TiMoN (I-4m2), on the lattice of WMoN | DFT-PBEsol | D(E) averaged from about 0.2 eV below to about 0.2 eV above E_F: 0.570 states/eV per atom